{"compound": "clean Cu(110) surface after addition of 8.4 Cl/nm²", "system": "recoil ejection of Cu from the surface, θ = 0° kick along the outward normal to Cu, anchored by 7 Cu-Cu and 2 Cu-Cl bonds, 1.82 Å below the highest atom, 0.72 nm² cell, 0 K", "method": "r2SCAN molecular dynamics", "remark": "not checked against measurements", "estimated residual outward kinetic energy of CuCl2 after escape, for a recoil energy of 6.24 eV [eV]": 0.32, "estimated residual outward kinetic energy of CuCl2 after escape, for a recoil energy of 6.583 eV [eV]": 0.19}